DFT-r2SCAN run on Ruddlesden–Popper Ho₂Ti₂O₅S₂ finished: electron mass (in the ab plane) = 0.61 m_e
r2SCAN+rVV10 run on Na3Br2Cl in Immm finished: energy above hull = 6 meV/atom, cohesive energy = 3.19 eV/atom, density = 3.01 g/cm³
r2SCAN+rVV10 run on Cs3CePu2Te6 in C2/m finished: electrons per atom (filled shells, Cs 5p) = 6.0, band centre from the valence band top (filled shells, Cs 5p) = -9.17 eV, electrons per atom (filled shells, Ce 5d) = 1.7, electrons per atom (filled shells, Ce 4f) = 1.2, band centre from the valence band top (filled shells, Ce 4f) = -0.14 eV, electrons per atom (filled shells, Pu 6d) = 2.0
DFT-r2SCAN run on SrIrB in #64 finished: permittivity at 633 nm (ε1) = 1.3, permittivity at 633 nm (ε2) = 12